r²SCAN+rVV10 run on cubic SrTiO₃(110) grown on orthorhombic GdScO₃(100) finished: work of separation (WoS) = 2.94 J/m², smallest cross-interface atomic separation = 1.97 angstrom, interfacial dipole energy = 0.288 eV
r²SCAN+rVV10 run on cubic LuMg(111) grown on hexagonal MoSe₂(0001) (remark: this method failed a lab check: work of separation) finished: work of separation (WoS) = 1.24 J/m²